Ga2CuLiS4 [I-4] was studied in r2SCAN+rVV10, where its formation energy equals -1.01 eV per atom.

Cs2AgF5 [P4/mmm] was studied in r2SCAN+D3(BJ) (remark: doubtful: it includes the strain energy of another functional's geometry), where its formation energy equals -2.17 eV per atom.

Within DFT (PBEsol), BaPdSiGe2 [I4mm] is found to have a bulk resistivity × MFP, basal plane of 13.38 10⁻¹⁶ Ω m², a ρ0 × λ (∥ c) of 19.27 10⁻¹⁶ Ω m², a ν (Hill average) of 0.275, a longitudinal sound speed in the polycrystalline material of 4.606 km s⁻¹, an aggregate shear-wave velocity VS of 2.565 km s⁻¹ and a Debye temperature from elastic wave velocities of 311.0 K.

Within r2SCANh, ZnInScSe3 [Cmcm] (-1% isotropic strain within the (010) plane) is found to have a calculated bandgap of 1.89 eV.

Within GW (G₀W₀@HSE06), ZnMg3O4 [Cmmm] is found to have a calculated lowest direct bandgap of 6.584 eV.

corundum V2O3 [R-3c] (-2% isotropic strain within the (10-10) plane) was studied in MGGAC, where its density of states within about 0.2 eV of the Fermi energy equals 0.362 states/eV per atom, its electron spin polarization in an energy window around EF equals 99.12 % and its largest local spin magnetic moment μ_spin equals 1.888 μB. As measured, unstrained V2O3 (R-3c) has an ordered moment of 1.2 μB (for V).

Zr2SnS5Se [P3m1] was studied in rVV10, where its compression modulus equals 38 GPa.

orthorhombic Cu3Ge (-1.5% [001] uniaxial strain) was studied in MACE-MPA-0 (machine-learned potential), where its strain-induced change in total energy equals 1.023 meV atom⁻¹ and its longitudinal stress in uniaxial tension (+) or compression (−) equals -1.726 GPa.

Within DFT (LDA), AlRu [P4/mmm] is found to have a density of states within about 0.4 eV of the Fermi energy of 0.736 states/eV per atom and an ω_max(Γ) of the simulation cell of 368.4 cm^-1.

Os2SrO6 [P-31m] (+1.5% isotropic strain within the (0001) plane) was studied in DFT (PBEsol), where its strain-induced change in total energy equals 5.395 meV atom⁻¹ and its average in-plane stress (tensile positive) equals 4.193 GPa.

Within GW (G₀W₀@PBE), LiClF2 [P6_3/mmc] is found to have a calculated bandgap of 5.65 eV.

LaPtNiSn [R3m] was studied in SCAN+rVV10, where its calculated bandgap equals 0.00 eV.

Within DFT (LDA), PbCdSnS3 [P3m1] (+1.5% biaxial strain in the (0001) plane) is found to have a V/N of 22.5 Å3/atom.

Within PET-OMat-S (machine-learned potential), Ni3CoLu2 [R-3m] is found to have a compression modulus of 129 GPa.

Within CHGNet 0.3.0+D3(BJ) (machine-learned potential), black orthorhombic PbCsI3 (-2.4% [100] uniaxial strain) is found to have a lowest zone-centre optic mode frequency (negative when imaginary) of 13.46 cm^-1.

LiCsS [P-6m2] was studied in DFT (PBEsol), where its formation energy equals -1.18 eV per atom.